Calculated properties

At the HSE06 at r2SCAN's lattice level, a defect pair of Si replacing Hf and Sc replacing Hf in m-HfO2 (charge state -2, C1 symmetry) shows a mean distance from Si to 3 O neighbours (for the defect's Si) of 1.665 Å.